DFT results

Formula, Space group, Case, Theory, ΔE_sub [eV]
Al7P4As3, C2, "Se substituting for P (site 2 of 2), 1 in 8", r²SCAN, 0.8
ZnAl2SnN4, Pm, "In substituting for Sn, 1 in 4", r²SCAN, 1.0